Calculated properties

| crystal | space group | method | volume [Å^3/atom] |
|---|---|---|---|
| full-Heusler Ba2AuSb | - | DFT (PBEsol) | 33.3 |
| NbRu2Cu | Fm-3m | vdW-DF-cx | 14.1 |